DFT results

| formula | space group | theory | net magnetic moment μ [μB/atom] |
|---|---|---|---|
| Al<sub>8</sub>Cu<sub>4</sub>Pa | #139 | r²SCAN | 0.00 |
| BaCa2(O2)3 | C2/c | r2SCAN+rVV10 | 0.00 |